Simulation summary

According to r²SCAN+rVV10, MoTeSe in P-6m2 has an average volume per atom of 23.0 Å^3/atom.